r2SCAN-L run on CaHg2Cd2S5 (Imm2) finished: electron effective mass = 0.16 electron masses
HSE run on KNaAu2S2 (Amm2) finished: electron effective mass = 0.67 electron masses
GGA-PBEsol run on Cd4ZnTe5 (I-4m2) finished: electron effective mass = 0.06 electron masses
mBEEF run on ZnMg2STe2 (Imm2) finished: electron effective mass = 0.24 electron masses
BEEF-vdW run on InGaAt6 (C2) finished: electron effective mass = 0.22 electron masses
LDA+SOC run on lithium magnesium zinc arsenide Li2MgZnAs2 (P-4m2) (remark: doubtful) finished: electron effective mass = 0.51 electron masses
r²SCAN run on CdPbCaO2Br2 (Cm) finished: electron effective mass = 0.71 electron masses
r2SCAN+D4 run on Cd2RbBO3Br2 (R32) finished: electron effective mass = 0.48 electron masses
LDA run on Rb2SeBr4I2 (C2/m) (remark: doubtful) finished: electron effective mass = 0.33 electron masses
M11-L run on lithium silver scandium telluride LiAgSc2Te4 (I-4) finished: electron effective mass = 1.32 electron masses
r²SCAN run on MgHgZn2S4 (I-42m) finished: electron effective mass = 0.21 electron masses
r2SCAN+D3(BJ)-ATM run on aluminum niobium oxide Al3NbO7 (Cmcm) (remark: doubtful) finished: electron effective mass = 1.42 electron masses